PET-OMat-S (machine-learned potential) predicts that antiperovskite Co3GaN has a bulk elastic modulus of 187 GPa. PBE gives B2SbAs in P-4m2 an atomic volume of 16 Å3/atom. CHGNet 0.3.0 (machine-learned potential) predicts that LaIn3 in Pm-3m has a bulk elastic modulus of 45 GPa. PBEsol predicts that Sr2TeSeO6 in #6 has a ρ of 5.051 g/cm³, a nearest-neighbor distance averaged over all atoms of 1.963 Å, an a of 4.356 Å, a lattice constant b of 5.640 Å, a unit-cell parameter c of 6.679 Å and a lattice parameter β (conventional cell) of 106.8 deg.